Simulation summary

Al4PAs3 (R3m)
functional: PET-OMAD-S (machine-learned potential)
energy of formation: -0.46 eV/atom

CePdBi (P6₃/mmc, hexagonal)
functional: PET-OMat-S (machine-learned potential)
energy of formation: -0.74 eV/atom

Zr₃AgZn₂ (P4/mmm, tetragonal)
functional: HSE06
remark: doubtful: it includes the strain energy of another functional's geometry
energy of formation: -0.14 eV/atom

YScCSe (P6̄m2, hexagonal)
functional: MS1
energy of formation: -1.25 eV/atom